DFT results

Task: estimate the r²SCAN+SOC result for the (110) surface of PtGe2 (space group Pnnm) (4.2 Å film).
Answer: work function 5.07 eV

Task: estimate the r²SCAN result for the (001) face of RhPSe (space group P2₁3) (11.6 Å thick film).
Answer: surface energy 1.18 J/m2

Task: estimate the PBEsol result for RuCo2Ni3Al6 (space group P2/m).
Answer: lattice constant a 6.316 Å, lattice constant b 2.938 Å, lattice constant c 8.035 Å, density 6.500 g/cm³, mean distance to the nearest neighbour 2.465 Å and β of the conventional cell 107.4 °

Task: estimate the HSE06+D3(BJ) result for a sheet of AgSb2Te4 (space group R-3m) (1 layer) (remark: doubtful).
Answer: work function 4.99 eV